First-principles data

Within LAK on r2SCAN geometries, an O atom (bonded to 3 Ga at 1.82 to 1.86 Å) in amorphous Ga2O3 (defect-free, quenched sample 3) (remark: such values missed their lab check; a learned potential made the glass) is found to have a NQCC C_Q for ¹⁷O of 4.47 MHz.
Within HISS, Li substituting for Hf (LiHf) in monoclinic hafnium oxide in P2_1/c, no. 14 (net spin 1 μB at charge 0 and 0 μB at charge -1) (remark: such values missed their lab check) is found to have an E_rel (q = 0, from the q = -1 geometry) of 1.68 eV, a Huang–Rhys S of the final charge state 0 after a vertical transition at the geometry of charge state -1 of 48, an energy of the effective phonon mode at charge 0, 1D configuration coordinate for the 0/-1 transition of 31 meV, an E_rel (q = -1, from the q = 0 geometry) of 1.75 eV, a Huang–Rhys S of the final charge state -1 after a vertical transition at the geometry of charge state 0 of 51 and an energy of the effective phonon mode at charge -1, 1D configuration coordinate for the 0/-1 transition of 31 meV.
Within r2SCAN+rVV10, wurtzite AlN doped with 8.33% Lu on the cation sites ((0001) film at -1% biaxial strain, one quasi-random Al44Lu4N48 cell, uniform polarization reversal through the layered hexagonal structure) (remark: not checked against measurements) is found to have a ferroelectric switching barrier of 481.6 meV per formula unit, an energy of the polarization-reversed state with respect to the starting state, for a fixed dopant arrangement of 0.3 meV per formula unit and a ½ΔP on switching, c-axis component of 133.2 μC/cm².
One impact of a neutral 25 eV Ar atom on Si(100)-(2×1), with one Br on each dimer atom (incident along the normal, aimed at a point 0.1 Å from the highest atom, which is Br, on a line that passes 0.10 Å from Br 2.1 Å above the top and 0.70 Å from Si at the top, slab at 0 K, at the moment of the greatest force on the projectile) was studied in r2SCAN meta-GGA (remark: not checked against measurements; one trajectory, not a mean), where its potential energy change ΔE_pot from the resting slab and far-off projectile equals 17.85 eV.